r2SCAN+rVV10 predicts that the PdCu₃ (110) [Pm3̄m]/indium oxide (110) [Ia3̄] interface has a shortest interatomic distance across the interface of 1.90 Å and an interface dipole of -0.14 eV.

r2SCAN+rVV10 gives the ruthenium (101̄0) [P6₃/mmc]/InGaSb₂ (100) [P4̄m2] [zincblende (110)] interface a shortest interatomic distance across the interface of 2.43 Å and an interface dipole of 0.57 eV.

r2SCAN+rVV10 gives Pm-3m NbO(110) on Ia-3 Lu2O3(110) a shortest interatomic distance across the interface of 2.03 Å and an interface dipole of 0.68 eV.

r2SCAN+rVV10 gives the PdGa (111) [P2₁3]/yttrium orthosilicate (101̄) [C2/c] interface a shortest interatomic distance across the interface of 1.93 Å and an interface dipole of 1.02 eV.